First-principles data

r2SCAN gives an O atom (bonded to 1 In, 1 Ga and 2 Zn at 1.89 to 2.18 Å) in amorphous InGaZnO_x (In/Ga/Zn molar ratio 2/1/3) (defect-free, melt-quenched sample 4) (remark: such values missed their lab check; a learned potential made the glass) a ¹⁷O NMR quadrupolar coupling parameter C_Q of -2.78 MHz and an asymmetry ηQ of the quadrupole coupling tensor of 0.17. HSE06 on r²SCAN geometries predicts that an H that isn't a hydroxyl's at an O vacancy holding one H (charge 0; with one electron trapped on metals) in amorphous InGaZnO_x (In/Ga/Zn molar ratio 3/1/1) (remark: not checked against measurements; a learned potential made the glass; such forms are almost never the stable ones; most sites may ionize in a larger cell; some sites aren't minima in HSE06; some sites have a separate and much higher structure than the next lower charge's) has an average isotropic ¹H HFCC for 12 sites of 80 MHz, a lowest ¹H Fermi contact hyperfine coupling among 12 sites of 20 MHz, an isotropic ¹H HFCC (max. of 12 sites) of 239 MHz, a standard deviation (1σ) of the ¹H isotropic hyperfine coupling constant over 12 sites of 57 MHz, a mean isotropic hyperfine coupling constant of ¹H over the 4 sites bonded to 2 In of 72 MHz and an a_iso(¹H), mean of 5 sites with 1 In and 1 Zn bonded of 101 MHz. r2SCAN predicts that the fcc Ir Σ9 (221)[1-10] symmetrical tilt grain boundary containing Ta (areal solute density 1.13 atoms/nm²) (remark: this method missed its lab check) has an impurity segregation energy at its preferred segregation site, relative to its preferred site in bulk iridium (negative if bound) of -0.27 eV. TASK on r²SCAN geometries gives crystalline InGaZnO4 (R3m) at a substitutional Y doping level of 1.4×10²¹/cm³ (Ga-site fraction 11.1%) (periodically doped crystal, Ga and Zn segregated by layer, neutral dopants, cell held at the pristine r2SCAN size and shape, no spin-orbit interaction) (remark: the same calculation in HSE06 missed its lab check) a computed Δ(EC − EV) on doping for the host-like band edges of 0.120 eV. r²SCAN+rVV10 predicts that a shorted capacitor of polar (Pca21) HfO2 (001) between W(110) electrodes (8 cation planes thick, bcc W strained to fit the film, abrupt single-domain model, polarization counted from cubic fluorite, polarized from bottom to top, with one O moved from the film's outermost layer into the electrode at the top interface, one per 79 Å², neutral cell, planes counted from the interface that the polarization points away from) (remark: not checked against measurements) has a Fermi-level density of states of cation layer 1 of 0.093 per eV per cation, a Fermi-level density of states of cation layer 2 of 0.0049 per eV per cation, a Fermi-level density of states of cation layer 3 of 0.00025 per eV per cation, a Fermi-level density of states of cation layer 4 of 1.8e-05 per eV per cation, a Fermi-level density of states of cation layer 5 of 4.4e-05 per eV per cation and a Fermi-level density of states of cation layer 6 of 0.00067 per eV per cation. HSE06-D3(BJ)//r²SCAN+rVV10 with a ωB97M-V cluster correction gives the etch step (*O)3SiH + H2O(g) → (*O)2SiH(OH) + *OH (H2O breaking the Si-O back bond) on (101) α-cristobalite SiO2 bearing 4.9 Si-H bonds per nm² (simulation box with 1.63 nm² in-plane area) (remark: not checked against measurements) an initial-state adsorption energy Ead (negative for binding) of -0.22 eV and a ΔE (separated reactants → product) of 0.51 eV. r²SCAN+rVV10//rev-vdW-DF2 predicts that the elementary step Cu(dmap)2* → Cu(CH3N(CH3)CH2C(CH3)O)(dmap)* + H* over Al-terminated θ-phase CuAl2(001) carrying 5.5 C2H5 nm⁻² (1.83 nm² cell, dmap: 1-dimethylamino-2-propoxide) (remark: the same calculation in rev-vdW-DF2 missed its lab check on clean surfaces' barriers; the surface itself rearranges; the layer rearranges into a higher form than its reference, and a lower one may exist; an adsorbed state may be short-lived; it may split as it lands) has a barrier height from the adsorbed reactant to the transition state of 2.11 eV. HSE06 on r²SCAN geometries predicts that an O atom (bonded to 2 Ga and 1 Zn; 2.04 Å from the defect) at an O vacancy (charge +2; the missing O was bonded to 2 Ga and 1 Zn; nearest metals Ga at 2.0 Å, Ga at 2.1 Å, Zn at 2.1 Å, Ga at 2.2 Å and Ga at 3.2 Å) in amorphous Ga-Zn oxide (Ga:Zn = 1:1) (remark: such values missed their lab check; a learned potential made the glass; includes a lasting rearrangement of the glass) has a ¹⁷O NMR quadrupolar coupling parameter C_Q of 6.04 MHz.